single F atom on free-standing monolayer 1H-WS2 with two S vacancies, one per face, as close together as possible, at the maximum of the minimum-energy path through the sheet by r2SCAN+rVV10 (remark: bonds of the sheet break open) → harmonic wavenumber ν̃ of the highest-frequency guest mode (rigid membrane) 477 cm^-1, ω_harm of the guest (2nd highest mode, fixed sheet) 461 cm^-1, 3rd highest guest frequency from a partial Hessian with the sheet frozen, negative if imaginary -256 cm^-1
one S atom on a suspended h-BN monolayer with a V_B whose 3 rim atoms are O-substituted, at the maximum of the minimum-energy path through the sheet by r2SCAN+rVV10 (remark: bonds of the sheet break open) → harmonic wavenumber ν̃ of the highest-frequency guest mode (rigid membrane) 517 cm^-1, ω_harm of the guest (2nd highest mode, fixed sheet) 458 cm^-1, harmonic vib. freq. of the guest (3rd highest, fixed host) 217 cm^-1
C/1H-MoS2 (one C atom, free-standing monolayer, one top-side V_S), at the maximum of the minimum-energy path through the sheet by r2SCAN+rVV10 (remark: bonds of the sheet break open; new bonds form within the sheet) → harmonic wavenumber ν̃ of the highest-frequency guest mode (rigid membrane) 805 cm^-1, ω_harm of the guest (2nd highest mode, fixed sheet) 598 cm^-1, harmonic vib. freq. of the guest (3rd highest, fixed host) 394 cm^-1
one F atom on free-standing graphene with a four-atom hole (one C and its three neighbours) whose 6 rim atoms each carry one H, at the maximum of the minimum-energy path through the sheet by r2SCAN+rVV10 → harmonic wavenumber ν̃ of the highest-frequency guest mode (rigid membrane) 325 cm^-1, ω_harm of the guest (2nd highest mode, fixed sheet) 248 cm^-1